First-principles data

compound	space group	system	method	result
orthorhombic Be<sub>2</sub>ZnTe<sub>3</sub>	Imm2	temperature: 300	r²SCAN+rVV10	lattice thermal conductivity along the most conductive direction at room temperature (BTE, r2SCAN) 24.84 W m⁻¹ K⁻¹; direction-averaged phonon thermal conductivity of the isotopically pure crystal at room temperature from the Boltzmann transport equation with r2SCAN 23.42 W m⁻¹ K⁻¹; Γ<sub>4ph</sub>/Γ<sub>total</sub> of heat-carrying phonons at room temperature (r2SCAN, BTE) 7.8 %; phonon mean free path at 50% cumulative lattice thermal conductivity at room temperature (BTE, r2SCAN) 153.3 nm; lattice thermal conductivity κ<sub>a</sub> at room temperature from r2SCAN BTE calculations 24.84 W m⁻¹ K⁻¹; b-axis κ<sub>l</sub> at room temperature obtained by solving the BTE with the r²SCAN functional 18.83 W m⁻¹ K⁻¹
hexagonal TlMgSc	P6<sub>3</sub>/mmc	-	r2SCAN	elastic shear modulus 36 GPa; modulus of elasticity 91 GPa
tetragonal Ga<sub>2</sub>FeMn	P4/mmm	-	r2SCAN	elastic shear modulus 64 GPa; modulus of elasticity 164 GPa
tetragonal CdRuSc<sub>2</sub>	P4/mmm	-	r2SCAN	product λ⟨ω²⟩ of EPC constant and mean square phonon frequency in r2SCAN, with any SOC correction 100 meV²; logarithmically averaged phonon energy ħω_log 14.7 meV